Simulation summary

adsorbed Zn monomer at a type-B step (triangular microfacet) on Rh(111) by RPBE => E_step − E_terrace (adatom at the lower step edge) -0.533 eV
isolated Sn adatom at a close-packed step edge of Ir(100) by RPBE => E_step − E_terrace (adatom at the lower step edge) -0.080 eV